| Compound | Space group | Case | Method | Remark | Result | measured |
|---|---|---|---|---|---|---|
| In3LiSb2Te2 | P-4m2, no. 115 | - | r²SCAN | - | cell volume per atom 34.3 Å³ per atom | - |
| calcium palladium silicide (Ca2Pd3Si) | R-3m, no. 166 | +2% biaxial strain in the (11-20) plane | PBEsol | - | cell volume per atom 18.2 Å³ per atom | - |
| HfO2 (hafnium oxide) | P42/nmc, no. 137 | at 2.5 GPa | r²SCAN | - | minimum optical phonon frequency ω_min at the Γ point (imaginary modes negative) 85.66 1/cm; isotropic average of the lattice thermal conductivity tensor at 300 K 5.091 W/mK; in-plane (⊥ c) lattice thermal conductivity at 300 K 5.452 W/mK; lattice thermal conductivity κ_L along c at 300 K 4.368 W/mK; direction-averaged lattice contribution to the thermal conductivity at 300 K with every element isotopically pure 5.096 W/mK | HfO2 (monoclinic, P21/c) at ambient pressure: thermal conductivity 1.67 W/(m K) (311 K); HfO2 (phase not stated) at ambient pressure: thermal conductivity 1.1 W/(m K) (298 K), thermal conductivity 1.7 W/(m K) |
| Ta-Ir compound TaIr | Cmcm, no. 63 | - | r²SCAN | - | theoretical E_g 0.00 eV | - |
| Al3As2Sb | P3m1, no. 156 | at 1 GPa | HSE06 | - | theoretical E_g 1.09 eV | - |
| B3N2P | I-4m2, no. 119 | +4.5% uniaxial strain along [100] | PBEsol | doubtful | lattice thermal conductivity κ_L along c at 300 K 83.92 W/mK | - |
| wolframite InTaO4 | P2/c | +1% uniaxial strain along [010], other dimensions held | HSE06 | - | theoretical E_g^dir 5.492 eV | - |
| CdCN2 (cadmium cyanamide) | I-42d, no. 122 | +1.5% biaxial strain in the (100) plane, other dimensions held | HSE06 | - | average nearest-neighbor distance 1.476 Å; minimum first-shell coordination distance d_min of N 1.224 Å; longest N–neighbour distance in the first coordination sphere 1.224 Å | - |